Simulation summary

| Compound | Case | Theory | Remark | Result |
|---|---|---|---|---|
| the reaction Ir(cyclo[C(CHCH3)CHCHCHCH])(chd)* → Ir(chd)* + cyclo[C(CHCH3)CHCHCHCH]* on Ir(211) | chd: 1,3-cyclohexadiene | r²SCAN+rVV10//rev-vdW-DF2 | the same calculation in rev-vdW-DF2 missed its lab check; an earlier saddle may be higher; no saddle, and the path may rise further | maximum energy along the proposed reaction path, relative to the adsorbed reactant 0.17 eV |
| surface reaction Ru(acac)2(ads) → Ru(acac)(ads) + acac(ads) on Ru(10-11) | acac: acetylacetonate | rev-vdW-DF2 | this method missed its lab check; no saddle, and the path may rise further | maximum energy along the proposed reaction path, relative to the adsorbed reactant 1.15 eV |
| the reaction Al(CH3O)* → Al* + CH3O* on Al-terminated Al3Ta(110) | - | optB88-vdW//rev-vdW-DF2 | the same calculation in rev-vdW-DF2 missed its lab check; no saddle, as the path falls straight to the products | maximum energy along the proposed reaction path, relative to the adsorbed reactant 0.29 eV |
| surface dissociation step AlH(CH3)* + * → Al(CH3)* + H* on Al/Sc-terminated Al3Sc(111) | - | RPBE//rev-vdW-DF2 | no saddle was found on the path | maximum energy along the proposed reaction path, relative to the adsorbed reactant 0.37 eV |
| the reaction HBr* → Br* + H* on Mo(110) precovered with 8.0 N per nm² | 1.12 nm² cell | RPBE//rev-vdW-DF2 | the layer rearranges into a higher form than its reference, and a lower one may exist; the barrier may be far too high, as the top wasn't joined to the reactant; no saddle, as the path falls straight to the products; the reactant is unbound in this method, so this means little | maximum energy along the proposed reaction path, relative to the adsorbed reactant 0.66 eV |
| the reaction SiFI3* → SiFI2* + I* on Si-terminated IrSi(011) (axes b < a < c) | - | optB88-vdW//rev-vdW-DF2 | the same calculation in rev-vdW-DF2 missed its lab check; no saddle, as the path falls straight to the products; the top lies below the separated reactants or products | maximum energy along the proposed reaction path, relative to the adsorbed reactant -0.03 eV; barrier along the proposed path, relative to the gas-phase reactant -0.94 eV |
| scission of surface-bound Al(CH2CHCH2)(CH3) into surface-bound Al(CH3) and CH2CHCH2 on the Al/Ni termination of NiAl(110) | - | r²SCAN+rVV10//rev-vdW-DF2 | the same calculation in rev-vdW-DF2 missed its lab check; no saddle was found on the path | maximum energy along the proposed reaction path, relative to the adsorbed reactant 0.03 eV |
| the reaction Al(CH3CH(CH2)CH3)Cl2* → AlCl2* + CH3CH(CH2)CH3* on Al/Co-terminated CoAl(110) | - | optB88-vdW//rev-vdW-DF2 | the same calculation in rev-vdW-DF2 missed its lab check; no saddle, as the path falls straight to the products | maximum energy along the proposed reaction path, relative to the adsorbed reactant 0.23 eV; barrier along the proposed path, relative to the gas-phase reactant -1.83 eV |
| reaction Ti(cyclo[CCHCHCHCH])(N(CH3)2)3* → Ti(N(CH3)2)3* + cyclo[CCHCHCHCH]* on N/Ti-terminated TiN(100) | - | optB88-vdW//rev-vdW-DF2 | the same calculation in rev-vdW-DF2 missed its lab check; no saddle, and the path may rise further; the top lies below the separated reactants or products | maximum energy along the proposed reaction path, relative to the adsorbed reactant 0.84 eV |
| reaction Ru(Cp)* → Ru* + (Cp)* on Al-terminated RuAl(100) | - | RPBE//rev-vdW-DF2 | no saddle, and the path may rise further | maximum energy along the proposed reaction path, relative to the adsorbed reactant 1.42 eV |
| reaction Ta((CH3)3CN)N* → TaN* + (CH3)3CN* on N-terminated ε-TaN(10-11) | - | r²SCAN+rVV10//rev-vdW-DF2 | the same calculation in rev-vdW-DF2 missed its lab check; no saddle, and the path may rise further | maximum energy along the proposed reaction path, relative to the adsorbed reactant 1.31 eV |
| surface decomposition of SiBrI3* to SiI3* + Br* on the Si termination of Mo3Si(110) | - | RPBE//rev-vdW-DF2 | it probably has a faster way to split; no saddle was found on the path | maximum energy along the proposed reaction path, relative to the adsorbed reactant 0.22 eV; barrier along the proposed path, relative to the gas-phase reactant -0.65 eV |
| scission of surface-bound Al(CH3)3F into surface-bound Al(CH3)2F and CH3 on the Al/Ir termination of IrAl(110) | - | RPBE//rev-vdW-DF2 | no saddle was found on the path | maximum energy along the proposed reaction path, relative to the adsorbed reactant 0.03 eV |
| elementary step SiFN(CH3)2* → N(CH3)2* + SiF* over the Si termination of hexagonal MoSi2(10-11) | - | RPBE//rev-vdW-DF2 | no saddle was found on the path | maximum energy along the proposed reaction path, relative to the adsorbed reactant 0.43 eV |
| surface reaction SiH2N(CH3)2(ad) → N(CH3)2(ad) + SiH2(ad) on Si-terminated TiSi2(021) (C49 phase, axis order a < c < b) | - | RPBE//rev-vdW-DF2 | no saddle was found on the path | maximum energy along the proposed reaction path, relative to the adsorbed reactant 0.22 eV |
| SiF2CH3 dissociation into CH3 and SiF2 on the Ni-terminated (100) surface of δ-Ni2Si (lattice axes b < a < c) | - | r²SCAN+rVV10//rev-vdW-DF2 | the same calculation in rev-vdW-DF2 missed its lab check; no saddle was found on the path | maximum energy along the proposed reaction path, relative to the adsorbed reactant 0.61 eV |
| scission of surface-bound SiI2CH2CHCH2 into surface-bound CH2CHCH2 and SiI2 on the Ni/Si termination of NiSi(111) | - | rev-vdW-DF2 | this method missed its lab check; no saddle was found on the path | maximum energy along the proposed reaction path, relative to the adsorbed reactant 1.32 eV |
| SiHBr2_ads → SiHBr_ads + Br_ads on silicon-terminated tetragonal WSi2(112) | - | RPBE//rev-vdW-DF2 | no saddle, as the path falls straight to the products | maximum energy along the proposed reaction path, relative to the adsorbed reactant 0.17 eV |
| iodine transfer from adsorbed SiH2I2 to the Si-terminated TiSi(210) surface (b < c < a setting) to form adsorbed SiH2I | - | rev-vdW-DF2 | this method missed its lab check; it probably has a faster way to split; no saddle, as the path falls straight to the products | maximum energy along the proposed reaction path, relative to the adsorbed reactant 0.08 eV; barrier along the proposed path, relative to the gas-phase reactant -2.01 eV |